DFT results

When trigonal BaGa4O7 (P-31c, no. 163) is calculated with HSE, the calculated minimum direct energy gap is 4.96 eV.
We ran HSE on tetragonal La2SbN (P4/nmm, no. 129) and found that its calculated minimum direct energy gap is 0.13 eV and its calculated band gap with SOC is 0.00 eV.
We ran HSE on Li2MgHfO4 (P2/c) and found that its calculated minimum direct energy gap is 6.77 eV.
When monoclinic copper metavanadate (C2/c, no. 15) is calculated with HSE, the calculated minimum direct energy gap is 3.61 eV, the theoretical density is 3.74 g/cm³ and the energy above the convex hull of competing phases is 13 meV/atom.
We ran HSE on monoclinic Mg5Tc2N8 (Pm, no. 6) and found that its calculated minimum direct energy gap is 2.90 eV.
We ran HSE on CdTeI6 (R3) and found that its calculated minimum direct energy gap is 2.56 eV and its calculated band gap with SOC is 2.00 eV.
We ran HSE on SrYMgTaO6 (Pc) and found that its calculated minimum direct energy gap is 6.09 eV.
We ran HSE on tetragonal Ba6Ti4O13(O2) (P4/nmm, no. 129) and found that its calculated minimum direct energy gap is 3.26 eV.